Computed values

Formula & Symmetry & Method & Result \\
\hline
Mn2V4Si5 & Ibam & PBE & E_form -0.39 eV per atom \\
intermetallic MoAg & Cmmm, #65 & PBE & electronic DOS in a window of about ±0.2 eV centered on the Fermi energy 0.674 states/eV per atom; Fermi velocity averaged over the Fermi surface 5.652 10⁵ m/s \\